compound  case  functional  remark  result
interstitial H in amorphous In-Ga oxide (In:Ga = 1:2)  180-atom sample no. 1  DD-PBE0 + transition-state theory with r2SCAN prefactors  a learned potential made the glass; the activation energy is too high, to judge by measurements  log10 of the defect's diffusivity in cm²/s (at 100 °C, Fermi level at the conduction band minimum, with trapping at charge -1) -22.4; log10 of the defect's diffusivity in cm²/s (at 200 °C, Fermi level at the conduction band minimum, with trapping at charge -1) -18.0; log10 of the defect's diffusivity in cm²/s (at 300 °C, Fermi level at the conduction band minimum, with trapping at charge -1) -15.0; log10 of the defect's diffusivity in cm²/s (at 400 °C, Fermi level at the conduction band minimum, with trapping at charge -1) -13.0
interstitial H in amorphous In-Ga-Zn oxide (In:Ga:Zn = 1:1:2)  162-atom sample no. 4  DD-PBE0 + transition-state theory with r2SCAN prefactors  a learned potential made the glass; the activation energy is too high, to judge by measurements  log10 of the defect's diffusivity in cm²/s (at 400 °C, Fermi level at the conduction band minimum, with trapping at charge -1) -12.4
interstitial H in amorphous Ga-Zn oxide (Ga:Zn = 5:1)  174-atom sample no. 6  HSE06 (relaxed in HSE06) + transition-state theory with r2SCAN prefactors  a learned potential made the glass; the activation energy is too high, to judge by measurements  log10 of the defect's diffusivity in cm²/s (charge +1, at 100 °C) -24.3; log10 of the defect's diffusivity in cm²/s (charge +1, at 200 °C) -19.4; log10 of the defect's diffusivity in cm²/s (charge +1, at 300 °C) -16.1
interstitial H in amorphous Ga-Zn oxide (Ga:Zn = 1:2)  156-atom sample no. 6  HISS + transition-state theory with r2SCAN prefactors  a learned potential made the glass; the activation energy is too high, to judge by measurements  log10 of the defect's diffusivity in cm²/s (charge +1, at 100 °C) -17.8; log10 of the defect's diffusivity in cm²/s (charge +1, at 200 °C) -14.2; log10 of the defect's diffusivity in cm²/s (charge +1, at 300 °C) -11.8
H at an interstitial site in amorphous Sn-Zn oxide (Sn:Zn = 1:2 at. ratio)  154-atom sample no. 2  HISS + transition-state theory with r2SCAN prefactors  a learned potential made the glass; the activation energy is too high, to judge by measurements on In-Ga-Zn oxides  log10 of the defect's diffusivity in cm²/s (at 100 °C, Fermi level at the conduction band minimum, with trapping at charge -1) -21.3; log10 of the defect's diffusivity in cm²/s (at 200 °C, Fermi level at the conduction band minimum, with trapping at charge -1) -16.8; log10 of the defect's diffusivity in cm²/s (at 300 °C, Fermi level at the conduction band minimum, with trapping at charge -1) -13.8; log10 of the defect's diffusivity in cm²/s (at 400 °C, Fermi level at the conduction band minimum, with trapping at charge -1) -11.7
interstitial H in amorphous In-Ga-Zn oxide (In:Ga:Zn = 1:3:2)  168-atom sample no. 3  r2SCAN + transition-state theory  a learned potential made the glass; the activation energy is too high, to judge by measurements  log10 of the defect's diffusivity in cm²/s (charge +1, at 100 °C) -22.9; log10 of the defect's diffusivity in cm²/s (charge +1, at 200 °C) -18.5
interstitial H in amorphous In-Zn oxide (In:Zn = 2:1)  168-atom sample no. 6  HSE06 + transition-state theory with r2SCAN prefactors  a learned potential made the glass; the activation energy is too high, to judge by measurements; corrected for the glass's own relaxation  log10 of the defect's diffusivity in cm²/s (charge +1, at 100 °C) -14.2; log10 of the defect's diffusivity in cm²/s (charge +1, at 200 °C) -11.7; log10 of the defect's diffusivity in cm²/s (charge +1, at 300 °C) -10.0; log10 of the defect's diffusivity in cm²/s (charge +1, at 400 °C) -8.8